compound, space group, theory, result
Fe4 Pt1, I4/m, r2SCAN+DMFT at 600 K with a fixed double counting, magnetic-ion PDOS normalized to the total DOS at the poorer DMFT gap edge (0 when the gap is absent or determined by a wide band) 0.00 %; average long-lived magnetic moment of the Fe atoms from DMFT 2.14 μB
orthorhombic cadmium orthostannate, -, r2SCAN+rVV10, shear modulus 54 GPa; elastic modulus 146 GPa
Cu2CdSiTe2S2, C2, HSE06+D3, calculated band gap 1.82 eV
Ge3 Ti5, P6₃/mcm, r2SCAN, shear modulus 89 GPa; elastic modulus 219 GPa
Ba(BrO3)2, Fdd2, HSE06, calculated band gap 6.15 eV
O5 Sc2 Ti1, Cmc2₁, r2SCAN0, magnetic moment 0.00 Bohr magnetons per atom
Fe11Si5, Pm-3m, r2SCAN, K_0 230 GPa
Pb3 Si1 Te4, Pm-3m, r2SCAN+rVV10, average volume per atom 32.1 Å^3/atom
potassium yttrium carbonate, C2/c, r2SCAN, shear modulus 27 GPa; elastic modulus 70 GPa
O6 Si2 Sn1, C2/c, r2SCAN, calculated band gap 4.12 eV
O8 Si2 V3, P2₁/c, r2SCAN, E_f -2.73 eV atom⁻¹
N7 O1 Ti8, Fm-3m, r2SCAN, average volume per atom 9.5 Å^3/atom
C3 Mo2 Zr2, C2/m, r2SCAN, shear modulus 116 GPa; elastic modulus 295 GPa
Ag1 Al1 Te4 Zn2, I-4, r2SCAN, calculated E_g (direct) 1.44 eV
Ba2 Ca1 P2, P2₁/c, diffusion Monte Carlo on cohesion (with LDA's fixed nodes), cohesive energy E_coh from diffusion quantum Monte Carlo 3.74 eV atom⁻¹
YTi4N6, C2, r2SCAN, K_0 174 GPa